| Formula | Symmetry | Case | Method | Remark | Substitution energy E_sub [eV] |
|---|---|---|---|---|---|
| Sc2Rh5B2Ge | P4/mbm | Ta substituting for Sc, 1 in 8 | optPBE-vdW | doubtful: it includes the strain energy of another functional's geometry | 1.9 |
| 1T-TiS2 | P-3m1 | Na substituting for Ti, 1 in 9 | rVV10 | - | 4.6 |
| Mo3 Se3 Te5 W1 | #1 | point defect Sb(Te) (site 2 of 5), 1 in 10 | HSE | doubtful: it includes the strain energy of another functional's geometry | 1.3 |
| A15 Nb₃Si | #223 | point defect Sb(Nb), 1 in 24 | r²SCAN | - | 0.5 |